Computed values

r2SCAN+rVV10 gives CsTbBr4 (space group P-1) an electron density-of-states effective mass of 2.22 m_e, a hole DOS mass of 5.98 m_e, a smallest vertical gap to the next band up among states near the conduction band edge of 0.30 eV, a minimum directional electron effective mass of 1.02 m_e, a maximum directional electron effective mass of 4.23 m_e and a splitting between the spin-up and spin-down conduction band minima of 0.00 eV.
r2SCAN+rVV10 gives Cd<sub>3</sub>Te<sub>2</sub>Se (space group #9) an electron density-of-states effective mass of 0.09 m_e, a hole DOS mass of 1.17 m_e, a smallest vertical gap to the next band up among states near the conduction band edge of 1.16 eV, a minimum directional electron effective mass of 0.10 m_e, a maximum directional electron effective mass of 0.10 m_e and a splitting between the spin-up and spin-down conduction band minima of 0.00 eV.
a calculation of effective masses (r2SCAN on HSE06's structure, without spin-orbit coupling) predicts that Mg<sub>3</sub>Ga<sub>4</sub>O<sub>9</sub> (space group #12) has an electron density-of-states effective mass of 0.32 m_e, a hole DOS mass of 7.25 m_e, a direction-averaged hole mass of 4.86 m_e, a smallest vertical gap to the next band up among states near the conduction band edge of 0.49 eV, a minimum directional electron effective mass of 0.30 m_e and a maximum directional electron effective mass of 0.35 m_e.
r2SCAN+rVV10 gives InGeAsO<sub>6</sub> (space group #150) an electron density-of-states effective mass of 0.25 m_e, a hole DOS mass of 9.68 m_e, a smallest vertical gap to the next band up among states near the conduction band edge of 2.60 eV, a minimum directional electron effective mass of 0.25 m_e, a maximum directional electron effective mass of 0.27 m_e and a splitting between the spin-up and spin-down conduction band minima of 0.00 eV.
r2SCAN+rVV10, without spin-orbit coupling, at 300 K gives silicon(IV) sulfide (SiS<sub>2</sub>) (space group #43) an electron density-of-states effective mass of 3.00 m_e and a hole DOS mass of 7.36 m_e.
r2SCAN, without spin-orbit coupling, at 300 K predicts that CuMg<sub>30</sub>GaV<sub>16</sub>O<sub>72</sub> (space group #143) has an electron density-of-states effective mass of 7.23 m_e and a hole DOS mass of 22.03 m_e.
r²SCAN gives ordered Cd<sub>0.8</sub>Zn<sub>0.2</sub>S (space group #160) an electron density-of-states effective mass of 0.17 m_e, a hole DOS mass of 1.88 m_e, a smallest vertical gap to the next band up among states near the conduction band edge of 0.99 eV, a minimum directional electron effective mass of 0.17 m_e, a maximum directional electron effective mass of 0.17 m_e and a splitting between the spin-up and spin-down conduction band minima of 0.00 eV.
r2SCAN+rVV10 predicts that Li<sub>6</sub>MgTe<sub>4</sub> (space group #227) has an electron density-of-states effective mass of 0.80 m_e, a hole DOS mass of 3.18 m_e, a smallest vertical gap to the next band up among states near the conduction band edge of 0.00 eV, a minimum directional electron effective mass of 0.37 m_e, a maximum directional electron effective mass of 0.37 m_e and a splitting between the spin-up and spin-down conduction band minima of 0.00 eV.
r²SCAN predicts that wurtzite magnesium monosulfide has an electron density-of-states effective mass of 0.28 m_e, a hole DOS mass of 1.82 m_e, a smallest vertical gap to the next band up among states near the conduction band edge of 1.19 eV, a minimum directional electron effective mass of 0.28 m_e, a maximum directional electron effective mass of 0.29 m_e and a splitting between the spin-up and spin-down conduction band minima of 0.00 eV.
r²SCAN gives BeGeO<sub>3</sub> (space group #185) an electron density-of-states effective mass of 0.40 m_e, a hole DOS mass of 9.39 m_e, a smallest vertical gap to the next band up among states near the conduction band edge of 0.66 eV, a minimum directional electron effective mass of 0.40 m_e, a maximum directional electron effective mass of 0.44 m_e and a splitting between the spin-up and spin-down conduction band minima of 0.00 eV.
r2SCAN+rVV10, without spin-orbit coupling, at 300 K predicts that Zn<sub>2</sub>Be<sub>8</sub>Se<sub>7</sub>S<sub>3</sub> (space group #3) has an electron density-of-states effective mass of 0.38 m_e and a hole DOS mass of 1.02 m_e.
r2SCAN+rVV10 predicts that PZT 75/25 (Pb<sub>4</sub>Zr<sub>3</sub>TiO<sub>12</sub>) (space group #107) has an electron density-of-states effective mass of 0.33 m_e, a hole DOS mass of 1.07 m_e, a smallest vertical gap to the next band up among states near the conduction band edge of 0.31 eV, a minimum directional electron effective mass of 0.27 m_e, a maximum directional electron effective mass of 0.39 m_e and a splitting between the spin-up and spin-down conduction band minima of 0.00 eV.
Experimentally, SrO (Fm-3m) has an electron mass of 0.77 m_e (polaron, Hall mobility). a calculation of effective masses (r2SCAN on HSE06's structure, without spin-orbit coupling) gives strontium monoxide (SrO) (space group #194) an electron density-of-states effective mass of 1.72 m_e, a hole DOS mass of 1.42 m_e, a direction-averaged hole mass of 0.99 m_e, a smallest vertical gap to the next band up among states near the conduction band edge of 2.43 eV, a minimum directional electron effective mass of 0.59 m_e and a maximum directional electron effective mass of 0.87 m_e.
r²SCAN gives ordered Mg<sub>0.5</sub>Zn<sub>0.5</sub>S (space group #122) an electron density-of-states effective mass of 0.25 m_e, a hole DOS mass of 3.05 m_e, a smallest vertical gap to the next band up among states near the conduction band edge of 0.51 eV, a minimum directional electron effective mass of 0.25 m_e, a maximum directional electron effective mass of 0.25 m_e and a splitting between the spin-up and spin-down conduction band minima of 0.00 eV.
r2SCAN+rVV10 gives Mg9Zn2O10(OH)F (space group R-3m) an electron density-of-states effective mass of 0.40 m_e, a hole DOS mass of 3.47 m_e, a smallest vertical gap to the next band up among states near the conduction band edge of 0.12 eV, a minimum directional electron effective mass of 0.34 m_e, a splitting between the spin-up and spin-down conduction band minima of 0.00 eV and a vertical energy gap from the conduction band edge to the next band up of 0.12 eV.
r2SCAN+rVV10, without spin-orbit coupling, at 300 K predicts that As2S5 (space group Fdd2) has an electron density-of-states effective mass of 1.87 m_e and a hole DOS mass of 3.27 m_e.